Within HSE06 on r2SCAN+rVV10 geometries, an unsupported 6-cation-layer (001) slab cleaved from ferroelectric o-Hf0.5Zr0.5O2 (Pca21) (polar axis c, Hf and Zr in alternate planes, with 1 × (O replaced by N on the positive face and H⁺ added on the negative face) per 26 Å² cell) (remark: not checked against measurements; sensitive to the arrangement of H; the k-mesh can miss a band edge) is found to have an ionization energy at the positive polar face of 8.10 eV, a VBM depth below the vacuum level of the negative polar face of 6.45 eV, a χ (P⁺ surface) of 3.63 eV, a depth of the conduction band minimum below the vacuum level of the negative polar face of 1.98 eV and a calculated electronic band gap (counting any surface states) of 4.47 eV.
an unsupported 8-cation-layer (110) slab cleaved from ferroelectric o-HfO2 (Pca21) (polar axis: c, surface substitution: O by NH, 3 per face, cell area: 36 Å²) was studied in HSE06 on r2SCAN+rVV10 geometries (remark: not checked against measurements; sensitive to the arrangement of H; the k-mesh can miss a band edge), where its ionization energy averaged over both surfaces equals 5.92 eV, its χ (mean of both faces) equals 1.38 eV and its calculated electronic band gap (counting any surface states) equals 4.54 eV.
Within r2SCAN+rVV10, a free-standing (110) film of 6 cation layers cut from tetragonal (P42/nmc) ZrO2 (indexed on a 3.6 × 3.6 × 5.2 Å cell, 1×2 cell, bare, held to its symmetry) (remark: not checked against measurements; keeps its phase only while its symmetry is held; the k-mesh can miss a band edge) is found to have an ionization energy averaged over both surfaces of 7.97 eV, a χ (mean of both faces) of 3.93 eV and a calculated electronic band gap (counting any surface states) of 4.05 eV.